First-principles data

Q: What does mBEEF give for the (110) surface of YLuS₃ in No. 63 (film 14.3 angstroms in thickness)?
A: The EA is 4.43 eV.

Q: What does DFT-r2SCAN give for the (001) surface of CsC2N5 in C2/c (12.0 Å film)?
A: The EA is 2.06 eV.

Task: estimate the MS-PBEl result for the (11-20) surface of SnGe4Se2Te3 in R3m (8.3 Å film).
Answer: EA 4.00 eV

Task: estimate the DFT-r2SCAN result for the (112̄0) surface of RaCa₂As₂ in No. 164 (film 4.9 angstroms in thickness).
Answer: EA 2.09 eV

Q: What does DFT-HSE06 give for the (001) surface of La₃NPBi in No. 11 (film 9.3 angstroms in thickness)?
A: The EA is 2.62 eV.

Q: What does DFT-HSE06 give for the (010) surface of InAl₂P₃ in No. 9 (film 5.9 angstroms in thickness)?
A: The EA is 4.57 eV.

Task: estimate the DFT-r2SCAN result for the (112̄0) surface of corundum-type diindium trioxide in No. 167 (film 5.5 angstroms in thickness).
Answer: EA 5.42 eV
Experiment gives In2O3 (Ia-3) an electron affinity of 4.5 eV.

Task: estimate the TPSS result for the (001) surface of rock-salt silver monochloride in No. 225 (film 8.2 angstroms in thickness).
Answer: EA 4.17 eV
Experimentally, AgCl (Fm-3m) has an electron affinity of 3 eV.

Q: What does DFT-HSE06 give for the (100) surface of KLi₂SbSe₄ in No. 121 (film 10.5 angstroms in thickness)?
A: The EA is 3.91 eV.

Q: What does DFT-PBEsol give for the (100) surface of TlCuBiCl₆ in No. 5 (film 13.8 angstroms in thickness)?
A: The EA is 6.21 eV.

Task: estimate the r2SCAN+D3(BJ) result for a sheet of NiO2 in P63mc (3 layers).
Answer: EA 7.06 eV

Task: estimate the HISS result for the (110) surface of SrGeF6 in Fm-3m (11.9 Å film).
Answer: EA 2.50 eV

Q: What does rVV10 give for a 2D sheet of silicon monotelluride (SiTe) in No. 36 (2 ML)?
A: The EA is 4.31 eV.

Q: What does DFT-r2SCAN give for a 2D sheet of WSTe in No. 6 (1 ML)?
A: The EA is 3.76 eV.

Q: What does DFT-HSE06 give for a sheet of ZrSnSe4?
A: The EA is 5.44 eV.

Task: estimate the DFT-r2SCAN result for the (101) surface of rutile tin(IV) oxide (film 8.0 angstroms in thickness).
Answer: EA 6.18 eV
As measured, SnO2 (rutile, P42/mnm) has an electron affinity of 4.5 eV (approximate, from conduction band minimum versus vacuum).

Q: What does r2SCAN+rVV10 give for the (010) surface of SrW₂O₆ in No. 12 (film 4.4 angstroms in thickness)?
A: The EA is 3.61 eV.

Task: estimate the DFT-HSE06 result for the (112̄0) surface of Li₂CaAg₂As₂ in No. 166 (film 11.0 angstroms in thickness).
Answer: EA 4.09 eV

Task: estimate the DFT-HSE06 result for the (100) surface of CsKPdH₄ in No. 119 (film 9.1 angstroms in thickness).
Answer: EA 1.48 eV

Q: What does DFT-PBEsol give for the (100) surface of CsCaMnCl6 in C2 (6.9 Å film)?
A: The EA is 5.57 eV.

Task: estimate the HSE03 result for the (112̄0) surface of AISe (AgInSe₂) in No. 160 (film 4.3 angstroms in thickness) (remark: doubtful: this k-mesh is coarse for a metal).
Answer: EA 3.80 eV

Task: estimate the DFT-r2SCAN result for the (11-20) surface of HgZn4S2Te3 in R3m (8.3 Å film).
Answer: EA 3.75 eV

Q: What does DFT-r2SCAN give for the (001) surface of GdP₅ in No. 11 (film 15.5 angstroms in thickness)?
A: The EA is 4.69 eV.

Task: estimate the DFT-HSE06 result for the (010) surface of LaSeO₃F in No. 11 (film 7.4 angstroms in thickness) (remark: doubtful: the cells may differ in a second way, such as a distortion that only some of them made, so their differences needn't come from the stated change).
Answer: EA 1.51 eV

Task: estimate the r2SCAN+D3(BJ)-ATM result for the (112̄0) surface of ordered InP₀.₇₅As₀.₂₅ in No. 156 (film 8.4 angstroms in thickness).
Answer: EA 3.77 eV

Task: estimate the HISS+SOC result for the (100) surface of CsHO in No. 62 (film 6.6 angstroms in thickness).
Answer: EA 0.63 eV

Q: What does DFT-r2SCAN give for the (001) surface of TlTaF₆ in No. 225 (film 9.4 angstroms in thickness)?
A: The EA is 2.71 eV.

Q: What does DFT-r2SCAN give for the (010) surface of KCNS in No. 57 (film 16.4 angstroms in thickness)?
A: The EA is 1.58 eV.

Task: estimate the DFT-HSE06 result for the (010) surface of CuZnGaSe3 in Cm (5.9 Å film).
Answer: EA 3.85 eV

Q: What does DFT-PBEsol give for the (110) surface of gadolinium digermanate (Gd₂Ge₂O₇) in No. 12 (film 16.6 angstroms in thickness)?
A: The EA is 3.25 eV.

Q: What does r2SCAN+SOC give for the (100) surface of AlB2P2As in C2 (10.3 Å film)?
A: The EA is 4.21 eV.

Q: What does DFT-r2SCAN give for the (100) surface of perovskite strontium hafnium sulfide (film 14.1 angstroms in thickness)?
A: The EA is 4.26 eV.